Calculated properties

1. Ru2Rh3 in R-3m, #166, (0001) surface plane: the study of adsorption in BEEF-vdW (on RPBE's structures) spread of the adsorption energy of N over BEEF-vdW's ensemble 0.25 eV, spread of the adsorption energy of O over BEEF-vdW's ensemble 0.21 eV, spread of the adsorption energy of N less that of O over BEEF-vdW's ensemble 0.28 eV